DFT results

Compound	Symmetry	System	Functional	Remark	Surface energy σ [J m-2]
(100)-oriented Ir₄Rh₄Ni surface	I4/mmm	d_slab = 8.0 Å	hybrid DFT (HSE06)	doubtful: it includes the strain energy of another functional's geometry	3.08